First-principles data

TaIr5(0 1 0) surface in Cmmm, #65, 5.8 Å thick layer
functional: HSE03
DOS near EF (about ±0.2 eV): 0.674 states/eV per atom

Ag3Cu4(11-20) surface in R-3m, #166, 6.8 Å thick layer
functional: LDA (VWN)
remark: doubtful: the k-mesh, or the interpolation on it, may be too coarse
DOS near EF (about ±0.2 eV): 0.340 states/eV per atom